Formula & Symmetry & System & Method & Remark & Result \\
\hline
L12 PtNi$_{3}$ & Pm$\bar{3}$m, no. 221 & Rh$_{Pt}$ defect, substitution level 1/8 & AM05 & doubtful & total spin moment m$_{s}$ of the cell 19.17 μB \\
InAl$_{3}$As$_{3}$P & Pm, no. 6 & - & r2SCAN & - & bulk modulus 75 GPa \\